[r²SCAN] Na2ZrS3 (space group C2/m), (10-1) face: surface energy = 0.40 J/m2
[r²SCAN] TbCd3 (space group P63/mmc), (0001) surface: surface energy = 0.88 J/m2
[r2SCAN+rVV10] anti-Th3P4-type Gd4Bi3, (310) face: surface energy = 0.97 J/m2
[r²SCAN] Sr2GaTaO6 (space group I4/m), (110) surface: surface energy = 1.38 J/m2
[r²SCAN] Sc3Co (space group Cmcm), (001) face, ISPIN = 1: surface energy = 1.13 J/m2
[r²SCAN] AlB2-type MnB2, (11-23) face: surface energy = 2.09 J/m2
[r²SCAN] LaAu2Ga2 (space group P4/nmm), (102) face: surface energy = 1.12 J/m2
[r²SCAN] LuSiB (space group P-6m2), (0001) face: surface energy = 1.81 J/m2
[r²SCAN] Nb5B6 (space group Cmmm), (101) face: surface energy = 3.03 J/m2
[r²SCAN] TaNb8 (space group I4/mmm), (100) surface: surface energy = 2.43 J/m2
[GGA-PBEsol] Nb2Co3Ge (space group P63/mmc), (20-23) face, ISPIN = 1: surface energy = 2.70 J/m2
[r²SCAN] Lu2Ir3B6 (space group Cmmm), (041) face: surface energy = 2.28 J/m2
[r²SCAN] Ti3SnN2 (space group P63/mmc), (10-11) surface: surface energy = 1.39 J/m2
[r²SCAN] CuNi9O10 (space group P-1), (120) face: surface energy = 1.01 J/m2
[r²SCAN] Ga8Nb7PO32 (space group Cm), (010) face: surface energy = 1.07 J/m2
[r²SCAN] inverse perovskite Sc3AlN, (210) face: surface energy = 1.94 J/m2
[r²SCAN] bcc Cr, (321) face: surface energy = 2.95 J/m2; vs experimental value: Cr (Im-3m): mean surface energy = 2.3 J/m² (at the melting point)
[r²SCAN] Zr4Si3Sb5 (space group P-4m2), (001) face: surface energy = 0.81 J/m2
[r2SCAN+rVV10] Ag8Cd4PdGe3Te12Se4 (space group Cm), (20-1) face: surface energy = 0.39 J/m2
[r²SCAN] Hf3Nb2Ga3 (space group P63/mcm), (11-21) surface: surface energy = 2.32 J/m2
[r²SCAN] CaNb3O6 (space group Immm), (101) face: surface energy = 0.67 J/m2
[r2SCAN+rVV10] SrPd3Cu2 (space group P6/mmm), (21-31) face: surface energy = 1.63 J/m2
[r²SCAN] C14 MgIr2, (11-23) face: surface energy = 2.09 J/m2
[r²SCAN] YbSi3 (space group I4/mmm), (100) face: surface energy = 0.91 J/m2